* CGePb2 [No. 115]: PET-OMat-S (machine-learned potential) elastic constant C44 29.91 GPa, Poisson's ratio (Hill average) 0.325, longitudinal speed of sound in a polycrystal 3.142 km/s, transverse speed of sound in a polycrystal 1.599 km/s, elastic Debye temperature 180.3 K
* Pt2SrZr [No. 123]: PET-OMat-S (machine-learned potential) elastic constant C44 24.72 GPa, Poisson's ratio (Hill average) 0.327, longitudinal speed of sound in a polycrystal 3.479 km/s, transverse speed of sound in a polycrystal 1.763 km/s, elastic Debye temperature 209.3 K